DFT results

Within vdW-DF, TiTa₂CN₂ in Cm, monoclinic is found to have a density of electronic states g(E) within roughly 0.4 eV on either side of the Fermi level of 0.416 states/eV per atom.

NiFeB₂ in P2₁/c, monoclinic was studied in r2SCAN, where its density of electronic states g(E) within roughly 0.4 eV on either side of the Fermi level equals 0.453 states/eV per atom, its spin polarization near the Fermi level equals -10.72 % and its largest local magnetic moment (spin contribution) equals 1.745 μB.

IrCo2 in Immm (+1.5% biaxial strain in the (010) plane) was studied in PBE, where its density of electronic states g(E) within roughly 0.4 eV on either side of the Fermi level equals 1.470 states/eV per atom, its largest local magnetic moment (spin contribution) equals 1.316 μB, its energy relative to the unstrained structure equals 6.326 meV atom⁻¹ and its average in-plane stress (tensile positive) equals 5.315 GPa.

Within PBEsol, Sn₅Ge in Cm, monoclinic ((010) biaxial strain, ε = +1.2%) is found to have a density of electronic states g(E) within roughly 0.4 eV on either side of the Fermi level of 0.121 states/eV per atom, an energy relative to the unstrained structure of 1.996 meV atom⁻¹ and an average in-plane stress (tensile positive) of 0.797 GPa.